Simulation summary

organosilicate glass (SiCOH) with 25% of the bridging O atoms replaced by CH2 (Si32C16O48H32 supercell), one Kr atom, at the bottleneck in one glass model, encircled by 11 Si, 3 C and 8 O atoms, centred 0.95 Å from the closest atom of the undistorted host, tightest contact 2.43 Å from guest Kr to host H
functional: rev-vdW-DF2 on r2SCAN+rVV10 geometries
remark: not checked against measurements; the glass is a bond-switching model
overall permeation barrier along the optimal minimum-energy path (MEP) through the glass, referenced to the isolated gas species: 1.63 eV
diffusion barrier (highest point on the lowest-barrier path through the glass, relative to the lowest-energy site): 1.94 eV

compacted SiO2 glass, one Ar atom, one amorphous cell, at its Si10O10 ring bottleneck, nearest atom 1.99 Å from the center in the gas-free matrix, minimum penetrant–matrix distance Ar–O 2.53 Å
functional: r2SCAN on r2SCAN+rVV10 geometries
remark: not checked against measurements; the glass is a bond-switching model
overall permeation barrier along the optimal minimum-energy path (MEP) through the glass, referenced to the isolated gas species: 2.60 eV
diffusion barrier (highest point on the lowest-barrier path through the glass, relative to the lowest-energy site): 2.31 eV

amorphous Si4O5N2 network, one Xe atom, at the migration bottleneck of one glass model, inside a ring with 9 Si, 2 N and 7 O members, centred 1.84 Å from the nearest atom before gas insertion, tightest contact 2.61 Å from guest Xe to host O
functional: r2SCAN on r2SCAN+rVV10 geometries
remark: not checked against measurements; a learned potential made the glass
overall permeation barrier along the optimal minimum-energy path (MEP) through the glass, referenced to the isolated gas species: 5.44 eV
diffusion barrier (highest point on the lowest-barrier path through the glass, relative to the lowest-energy site): 4.75 eV

Si27C18O45H54 model of organosilicate glass (SiCOH) with a methyl-to-silicon ratio of 2:3, one NO molecule
functional: PBE0-D3(BJ) on r2SCAN+rVV10 geometries
remark: not checked against measurements; the glass is a bond-switching model; the search can miss sites where the gas takes an electron or reacts; in some cells one of the path's saddles is unconfirmed, so the barrier may be too low, or the top is approximate, as no saddle converged, or what the saddle joins is unconfirmed
activation energy for permeation, from the gas phase to the top of the easiest path through the glass (median of 5 cells): 0.12 eV

amorphous SiBCN containing 8 atomic percent hydrogen (modeled as Si28B24N54C8H10), one Ar atom, one cell's bottleneck, ring composition 4 Si, 4 B, 2 C, 6 N, center 1.71 Å from the nearest unperturbed host atom, shortest guest–host distance 2.22 Å (Ar–H)
functional: r2SCAN+rVV10
remark: not checked against measurements; the glass is a bond-switching model
overall permeation barrier along the optimal minimum-energy path (MEP) through the glass, referenced to the isolated gas species: 1.41 eV
diffusion barrier (highest point on the lowest-barrier path through the glass, relative to the lowest-energy site): 1.71 eV
change in the permeation barrier due to zero-point motion: 0.02 eV

fluorosilicate glass (SiOF) with 7% F (modelled as Si36F8O68), one Xe atom, at one cell's bottleneck, in a ring of 7 Si and 7 O atoms, centred 2.47 Å from the nearest atom of the undisturbed glass, closest contact Xe to O 2.94 Å
functional: r2SCAN on r2SCAN+rVV10 geometries
remark: not checked against measurements; the glass is a bond-switching model
overall permeation barrier along the optimal minimum-energy path (MEP) through the glass, referenced to the isolated gas species: 1.67 eV
diffusion barrier (highest point on the lowest-barrier path through the glass, relative to the lowest-energy site): 1.70 eV

OSG (SiCOH) with one methyl group per Si atom (modeled as Si22C22O33H66), one HF molecule
functional: PBE0-D3(BJ) on r2SCAN+rVV10 geometries
remark: not checked against measurements; the glass is a bond-switching model; in some cells a lower path may be missing, or one of the path's saddles is unconfirmed, so the barrier may be too low, or the top is approximate, as no saddle converged
activation energy for permeation, from the gas phase to the top of the easiest path through the glass (median of 5 cells): -0.09 eV
activation energy for diffusion, from the most stable site to the top of the easiest path through the glass (median of 5 cells): 0.41 eV

phosphosilicate glass with one P to eight Si (modelled as Si32P4O74), one He atom, at one cell's bottleneck, in a ring of 6 Si and 6 O atoms, centred 2.11 Å from the nearest atom of the undisturbed glass, closest contact He to O 2.29 Å
functional: PBE0-D3(BJ) on r2SCAN+rVV10 geometries
remark: not checked against measurements; the glass is a bond-switching model
overall permeation barrier along the optimal minimum-energy path (MEP) through the glass, referenced to the isolated gas species: 0.28 eV
diffusion barrier (highest point on the lowest-barrier path through the glass, relative to the lowest-energy site): 0.34 eV

hydrogenated a-C containing 36 atom % H (C96H54 supercell), one CO2 molecule, at the bottleneck of one simulation cell, centered 1.74 Å from the nearest atom of the unperturbed glass, shortest guest–host contact C···H 1.78 Å
functional: r2SCAN+rVV10
remark: not checked against measurements; the glass is a bond-switching model; for the intact gas, which may also react with the glass
overall permeation barrier along the optimal minimum-energy path (MEP) through the glass, referenced to the isolated gas species: 2.12 eV
diffusion barrier (highest point on the lowest-barrier path through the glass, relative to the lowest-energy site): 2.57 eV
change in the permeation barrier due to zero-point motion: 0.05 eV

silicon oxycarbide (amorphous, 9 at% C, 0 at% H, model formula Si42C10O64), one Ar atom, one amorphous cell, at its Si7O7 ring bottleneck, nearest atom 2.26 Å from the center in the gas-free matrix, minimum penetrant–matrix distance Ar–O 2.60 Å
functional: PBE0-D3(BJ) on r2SCAN+rVV10 geometries
remark: not checked against measurements; the glass is a bond-switching model
overall permeation barrier along the optimal minimum-energy path (MEP) through the glass, referenced to the isolated gas species: 1.10 eV
diffusion barrier (highest point on the lowest-barrier path through the glass, relative to the lowest-energy site): 1.35 eV

amorphous Nb2O5 network, one He atom
functional: PBE0-D3(BJ) on r2SCAN+rVV10 geometries
remark: not checked against measurements; a learned potential made the glass
activation energy for permeation, from the gas phase to the top of the easiest path through the glass (median of 5 cells): 0.53 eV
activation energy for diffusion, from the most stable site to the top of the easiest path through the glass (median of 5 cells): 0.56 eV

amorphous SiOCN containing 11 atomic percent hydrogen (modeled as Si40O40N18C10H14), one NH3 molecule, one cell's permeation bottleneck, inside a 10 Si/4 C/6 O ring, center 1.13 Å from the nearest original glass atom position, tightest contact 1.95 Å from H to H
functional: PBE0-D3(BJ) on r2SCAN+rVV10 geometries
remark: not checked against measurements; the glass is a bond-switching model
overall permeation barrier along the optimal minimum-energy path (MEP) through the glass, referenced to the isolated gas species: 0.52 eV
diffusion barrier (highest point on the lowest-barrier path through the glass, relative to the lowest-energy site): 1.17 eV

hydrogenated amorphous silicon carbonitride (a-SiCN:H, 39 at.% H, Si36N22C28H54 cell), one Kr atom, at the bottleneck of one simulation cell, centered 2 Å from the nearest atom of the unperturbed glass, shortest guest–host contact Kr···H 2.26 Å
functional: r2SCAN on r2SCAN+rVV10 geometries
remark: not checked against measurements; the glass is a bond-switching model
overall permeation barrier along the optimal minimum-energy path (MEP) through the glass, referenced to the isolated gas species: 1.20 eV
diffusion barrier (highest point on the lowest-barrier path through the glass, relative to the lowest-energy site): 0.95 eV

hydrogenated a-SiC containing 42 atom % H (Si40C44H60 supercell), one He atom
functional: r2SCAN on r2SCAN+rVV10 geometries
remark: not checked against measurements; the glass is a bond-switching model
activation energy for permeation, from the gas phase to the top of the easiest path through the glass (median of 5 cells): 0.62 eV
activation energy for diffusion, from the most stable site to the top of the easiest path through the glass (median of 5 cells): 0.59 eV